Simulation summary

1. amorphous-phase InGaZnO4, Ga atom (with a share of the trapped electrons; neighbours O at 1.85, 1.90 and 1.95 Å; nearest metal In at 2.68 Å; 1.79 Å from the defect) at an O vacancy (charge 0; the missing O was bonded to 1 In, 1 Ga and 2 Zn; nearest metals Ga at 1.8 Å, In at 2.3 Å, Zn at 2.5 Å, Zn at 2.5 Å and Zn at 3.2 Å): DFT-r2SCAN (remark: not checked against measurements; a learned potential made the glass; with the core hole its sign may differ) initial-state Ga 1s binding energy relative to the average for gallium in the defect-free film 0.55 eV, initial-state chemical shift of the Ga 1s XPS binding energy from the same atom's defect-free value 0.48 eV